compound & symmetry & functional & G [GPa] & Young's modulus (Y) [GPa] \\
\hline
NaVO2F2 & P21, No. 4 & r2SCAN+rVV10 & 23 & 61 \\
HgMoO4 (mercury(II) molybdate) & C2/c, No. 15 & r2SCAN & 34 & 88 \\
PdF3 (palladium trifluoride) & P321, No. 150 & r2SCAN & 16 & 40 \\
Ti4BeN2 & Cmcm, No. 63 & r2SCAN & 141 & 342 \\
MnSn & P6/mmm & r2SCAN & 48 & 115 \\
Mn2Se3 & C2/m & r2SCAN & 28 & 69 \\
Bi2Se & P-3m1, No. 164 & r2SCAN+D4 & 18 & 46 \\
TaNiB & Cmcm, No. 63 & r2SCAN+rVV10 & 168 & 421 \\
Ga2SbTe3 & Immm, No. 71 & r2SCAN+rVV10 & 23 & 60 \\
Zr2TaGe2 & P4/mbm, No. 127 & PBEsol & 102 & 252 \\
Mn5Fe & Cmmm, No. 65 & r2SCAN & 53 & 133 \\
Ta3In & P4/mmm, No. 123 & r2SCAN & 82 & 212 \\
La7Ga16MoO36 & Cm, No. 8 & r2SCAN & 53 & 139 \\
Hf2Re3Mn & P63/mmc, No. 194 & r2SCAN & 93 & 245 \\
Ag8Hg16In7NbSe32 & P1, No. 1 & r2SCAN+rVV10 & 12 & 32 \\
Na3VO4 (sodium orthovanadate) & Pmn21, No. 31 & r2SCAN & 17 & 47 \\
Y3Fe2Ge7 & C2/m & r2SCAN & 44 & 112 \\
SrZr(BO3)2 & R-3, No. 148 & r2SCAN+rVV10 & 49 & 129 \\
Ti8MnCu3 & P4/mmm, No. 123 & r2SCAN & 57 & 148 \\
Ta4Ni9Cu3 & Pmm2, No. 25 & r2SCAN & 82 & 219 \\
Zr6FeGa2 & P-62m & r2SCAN & 50 & 130 \\
SrIrO4 & C2/c, No. 15 & r2SCAN & 30 & 78 \\
Zr2CoNi & Fm-3m & r2SCAN & 48 & 129 \\
ScTi2N3 & Immm & r2SCAN & 191 & 463 \\
Ca5Ta4O15 & P-3c1 & r2SCAN & 73 & 190 \\
Cs3Ca2F7 & I4/mmm, No. 139 & r2SCAN & 20 & 52 \\
Li8As2Se & R-3m & r2SCAN+rVV10 & 32 & 75 \\
NdCu2Ge2 & I4/mmm & r2SCAN & 62 & 156 \\
BaAu2As4 & Fddd, No. 70 & r2SCAN & 13 & 34 \\
D019 MoIr3 & - & r2SCAN & 203 & 514 \\
SbTe2F6 & P-1, No. 2 & r2SCAN+rVV10 & 7 & 18 \\
AgBiOTe & P4/nmm, No. 129 & r2SCAN+rVV10 & 35 & 90 \\